Crystal & Symmetry & System & Method & Remark & Spectral width of the emission at T = 0 K (h⁺ capture, initial q = 0) [eV] \\
\hline
monoclinic HfO$_2$ & P2$_1$/c & As dopant on a Hf site, spin magnetic moments of 0 and 1 μB in charge states +1 and 0, respectively & HISS & one charge is never the lowest (negative U); the host also self-traps holes; such values missed their lab check & 0.51 \\